First-principles data

## HfO<sub>2</sub> in the polar orthorhombic Pca2_1 structure with La replacing 3.12% and Sc replacing 3.12% of the cations, charge-balanced by vacancies on 1.56% of the O sites, cell and ions relaxed to zero stress, single Hf<sub>30</sub>LaScO<sub>63</sub> SQS cell, single-domain state, 1 along the long axis, 3 along P measured from the fluorite phase
DFT-LDA results
remark: not checked against measurements
elastic stiffness coefficient c11 (Voigt notation): 407 GPa
elastic stiffness coefficient c22 (Voigt notation): 388 GPa
elastic stiffness coefficient c33 (Voigt notation): 383 GPa
elastic stiffness coefficient c23 (Voigt notation): 130 GPa
elastic stiffness coefficient c13 (Voigt notation): 130 GPa
elastic stiffness coefficient c12 (Voigt notation): 162 GPa

## wurtzite AlN with Ca on 16.7% of the cation sites and Ge on 16.7% of the cation sites, stress-free, one quasi-random Al32Ca8Ge8N48 cell, single domain
hybrid DFT (HSE06) results
remark: not checked against measurements
elastic stiffness coefficient c11 (Voigt notation): 305 GPa
elastic stiffness coefficient c12 (Voigt notation): 125 GPa
elastic stiffness coefficient c13 (Voigt notation): 101 GPa
elastic stiffness coefficient c33 (Voigt notation): 292 GPa
elastic stiffness coefficient c44 (Voigt notation): 89 GPa

## Ga/La co-substituted wurtzite AlN with cation-site fractions of 12.5% Ga and 12.5% La, zero external stress, random alloy modelled by one Al<sub>36</sub>Ga<sub>6</sub>La<sub>6</sub>N<sub>48</sub> SQS, no domain walls
DFT (PBEsol) results
remark: not checked against measurements
elastic stiffness coefficient c11 (Voigt notation): 281 GPa
elastic stiffness coefficient c12 (Voigt notation): 125 GPa
elastic stiffness coefficient c13 (Voigt notation): 105 GPa
elastic stiffness coefficient c33 (Voigt notation): 286 GPa
elastic stiffness coefficient c44 (Voigt notation): 76 GPa

## Mg/Si co-substituted wurtzite Al<sub>0.75</sub>Sc<sub>0.25</sub>N with cation-site fractions of 2.08% Mg and 2.08% Si, zero external stress, random alloy modelled by one Al<sub>34</sub>Sc<sub>12</sub>SiMgN<sub>48</sub> SQS, no domain walls
DFT-LDA results
remark: not checked against measurements
elastic stiffness coefficient c11 (Voigt notation): 324 GPa
elastic stiffness coefficient c12 (Voigt notation): 153 GPa
elastic stiffness coefficient c13 (Voigt notation): 135 GPa
elastic stiffness coefficient c33 (Voigt notation): 234 GPa
elastic stiffness coefficient c44 (Voigt notation): 101 GPa